At the PBE0-D3(BJ)//ωB97X-D3(BJ) level, the gas-phase dissociative electron attachment e⁻ + GaEt → Ga⁻ + C2H5 (remark: not checked against measurements; an atom's spin-orbit lowering may be too small) shows an E_th (thermochemical, 0 K) of 1.99 eV.

At the r2SCAN-D4//ωB97X-D3(BJ) level, the gas-phase dissociative electron attachment e⁻ + ZnMe(OCH2CF3) → ZnMe + OCH2CF3⁻ (remark: not checked against measurements) shows an E_th (thermochemical, 0 K) of 1.46 eV.

According to ωB97M-V//ωB97X-D3(BJ), the gas-phase dissociative electron attachment e⁻ + ZnMe(NHtBu) → ZnMe⁻ + NHtBu (remark: not checked against measurements) has an E_th (thermochemical, 0 K) of 2.57 eV.

According to PBE0-D3(BJ)//ωB97X-D3(BJ), the gas-phase dissociative ionization e⁻ + In(EtCp)Me2 → In(EtCp)Me⁺ + CH3 + 2 e⁻ (remark: not checked against measurements) has an E_th (thermochemical, 0 K) of 8.13 eV.

According to PBE0-D3(BJ)//ωB97X-D3(BJ), the process TiHCl3(g) + e⁻ → TiCl3(g) + H⁺(g) + 2e⁻ (remark: not checked against measurements) has an E_th (thermochemical, 0 K) of 15.63 eV.

According to CCSD(T)//ωB97X-D3(BJ), the gas-phase dissociative electron attachment e⁻ + SnCp(OH) → SnCp + OH⁻ (remark: not checked against measurements) has an E_th (thermochemical, 0 K) of 2.31 eV.

At the B2GP-PLYP-D3(BJ)//ωB97X-D3(BJ) level, the gas-phase ion-pair formation e⁻ + MoEt → Mo⁺ + C2H5⁻ + e⁻ (remark: not checked against measurements) shows an E_th (thermochemical, 0 K) of 9.23 eV.

According to r2SCAN-D4//ωB97X-D3(BJ), the gas-phase ion-pair formation e⁻ + GeMe2I2 → GeMe2I⁺ + I⁻ + e⁻ (remark: not checked against measurements) has an E_th (thermochemical, 0 K) of 6.67 eV.

According to CCSD(T)//ωB97X-D3(BJ), dissociative ionization of gaseous RuI(CO) to RuI⁺ + CO + 2e⁻ by electron impact (remark: not checked against measurements; a ground state's spin is unsure) has an E_th (thermochemical, 0 K) of 9.64 eV.

According to r2SCAN-D4//ωB97X-D3(BJ), the gas-phase electron-impact dissociative ionization Co(SiCl3)(CO) + e⁻ → Co(SiCl3)⁺ (rearranged) + CO + 2e⁻ (remark: not checked against measurements; a ground state's spin is unsure) has an E_th (thermochemical, 0 K) of 9.63 eV.

According to PBE0-D3(BJ)//ωB97X-D3(BJ), dissociative electron capture by BN to give N + B⁻ in the gas phase (parent molecule: boron mononitride) (remark: not checked against measurements) has an E_th (thermochemical, 0 K) of 4.25 eV.

At the PBE0-D3(BJ)//ωB97X-D3(BJ) level, the gas-phase dissociative electron attachment e⁻ + SnCl2(NEt2) → SnCl(NEt2)⁻ + Cl (remark: not checked against measurements) shows an E_th (thermochemical, 0 K) of 1.44 eV.

According to B2GP-PLYP-D3(BJ)//ωB97X-D3(BJ), the process LaI3(g) + e⁻ → LaI2(g) + I⁺(g) + 2e⁻ (remark: not checked against measurements; includes a large, rough spin-orbit shift) has an E_th (thermochemical, 0 K) of 14.12 eV.

At the PBE0-D3(BJ)//ωB97X-D3(BJ) level, the gas-phase dissociative electron attachment e⁻ + Zr(MeCp)Me → ZrMe⁻ + MeCp (remark: not checked against measurements) shows an E_th (thermochemical, 0 K) of 3.86 eV.

At the CCSD(T)//ωB97X-D3(BJ) level, the gas-phase dissociative electron attachment e⁻ + InH2(SMe) → InH2⁻ + SMe (remark: not checked against measurements) shows an E_th (thermochemical, 0 K) of 1.72 eV.

According to B2GP-PLYP-D3(BJ)//ωB97X-D3(BJ), the gas-phase dissociative ionization e⁻ + SeI → Se⁺ + I + 2 e⁻ (remark: not checked against measurements) has an E_th (thermochemical, 0 K) of 11.56 eV.

According to PBE0-D3(BJ)//ωB97X-D3(BJ), the gas-phase ion-pair formation e⁻ + AlH2(NHtBu) → AlH2⁻ + NHtBu⁺ (rearranged) + e⁻ (remark: not checked against measurements) has an E_th (thermochemical, 0 K) of 8.10 eV.

At the r2SCAN-D4//ωB97X-D3(BJ) level, the gas-phase dissociative ionization e⁻ + BHMe2 → BHMe⁺ + CH3 + 2 e⁻ (remark: not checked against measurements) shows an E_th (thermochemical, 0 K) of 11.27 eV.

At the PBE0-D3(BJ)//ωB97X-D3(BJ) level, the NiPr2⁻ + SiH3 fragmentation channel in DEA to gaseous SiH3(NiPr2) (remark: not checked against measurements) shows an E_th (thermochemical, 0 K) of 2.91 eV.

According to PBE0-D3(BJ)//ωB97X-D3(BJ), the reaction CF3CH2CH3(g) + e⁻ → CF3CH2CH2⁺(g) + H(g) + 2e⁻ (parent molecule: 1,1,1-trifluoropropane) has an E_th (thermochemical, 0 K) of 13.00 eV.

According to B2GP-PLYP-D3(BJ)//ωB97X-D3(BJ), the gas-phase dissociative electron attachment e⁻ + SnCl2(py) → SnCl(py)⁻ + Cl (py: pyridine) (remark: not checked against measurements; a ground state's spin is unsure) has an E_th (thermochemical, 0 K) of 3.33 eV.

According to r2SCAN-D4//ωB97X-D3(BJ), the gas-phase dissociative ionization e⁻ + InMe(NEtMe) → InMe + NEtMe⁺ (rearranged) + 2 e⁻ (remark: not checked against measurements) has an E_th (thermochemical, 0 K) of 6.43 eV.

At the CCSD(T)//ωB97X-D3(BJ) level, the electron-attachment-induced cleavage of vapor-phase HfOF into neutral HfF and the atomic oxygen anion (remark: not checked against measurements) shows an E_th (thermochemical, 0 K) of 5.81 eV.

At the ωB97M-V//ωB97X-D3(BJ) level, dissociative electron capture by ZrBr to give Zr + Br⁻ in the gas phase (remark: not checked against measurements; a ground state's spin is unsure; an atom's spin-orbit lowering may be too small) shows an E_th (thermochemical, 0 K) of 0.67 eV.

At the r2SCAN-D4//ωB97X-D3(BJ) level, the gas-phase ion-pair formation e⁻ + SnMe2F → SnMe2⁺ + F⁻ + e⁻ (remark: not checked against measurements) shows an E_th (thermochemical, 0 K) of 8.49 eV.

At the ωB97M-V//ωB97X-D3(BJ) level, the gas-phase dissociative ionization e⁻ + SiH2(NEt2)2 → SiH(NEt2)2 + H⁺ + 2 e⁻ (remark: not checked against measurements) shows an E_th (thermochemical, 0 K) of 17.43 eV.

According to PBE0-D3(BJ)//ωB97X-D3(BJ), the gas-phase dissociative ionization e⁻ + NbF5(PH3) → NbF5⁺ + PH3 + 2 e⁻ (remark: not checked against measurements) has an E_th (thermochemical, 0 K) of 13.62 eV.

According to ωB97M-V//ωB97X-D3(BJ), the NH2CH2CH2NH⁺ (rearranged) + H + 2e⁻ channel in the electron ionization of gas-phase H2NCH2CH2NH2 (parent molecule: ethylenediamine) has an E_th (thermochemical, 0 K) of 9.18 eV.

At the PBE0-D3(BJ)//ωB97X-D3(BJ) level, the gas-phase dissociative electron attachment e⁻ + GaMe2(GeH3) → GaMe(GeH3)⁻ + CH3 (remark: not checked against measurements) shows an E_th (thermochemical, 0 K) of 1.53 eV.

At the PBE0-D3(BJ)//ωB97X-D3(BJ) level, the gas-phase dissociative electron attachment e⁻ + tBuCOOH → CH3C(CH2)(CH3)C(O)OH + H⁻ (parent molecule: pivalic acid) (remark: not checked against measurements) shows an E_th (thermochemical, 0 K) of 3.60 eV.

According to r2SCAN-D4//ωB97X-D3(BJ), the electron-induced dipolar dissociation of gaseous GeH2(CO) into H⁻ and GeH(CO)⁺ (remark: not checked against measurements) has an E_th (thermochemical, 0 K) of 10.07 eV.

At the PBE0-D3(BJ)//ωB97X-D3(BJ) level, the gas-phase dissociative electron attachment e⁻ + SiEtF3 → SiF3⁻ + C2H5 (remark: not checked against measurements) shows an E_th (thermochemical, 0 K) of 1.71 eV.